Calculated properties

DFT-r2SCAN run on Ag2BiAlS4 (Pmn21) finished: mean on site force constant (Ag) = 42 N/m, mean on site force constant (Bi) = 114 N/m, mean on site force constant (Al) = 197 N/m, mean on site force constant (S) = 122 N/m
r2SCAN+rVV10 run on Sn₄S₅ (#87) finished: mean on site force constant (Sn) = 70 N/m, mean on site force constant (S) = 52 N/m
DFT-r2SCAN run on Ag₃Sn₂Ge₃P₆ (#217) finished: mean on site force constant (Ag) = 54 N/m, mean on site force constant (Sn) = 119 N/m, mean on site force constant (Ge) = 208 N/m, mean on site force constant (P) = 168 N/m
DFT-r2SCAN run on NiAs-type CrSe (P63/mmc) finished: mean on site force constant (Cr) = 80 N/m, mean on site force constant (Se) = 87 N/m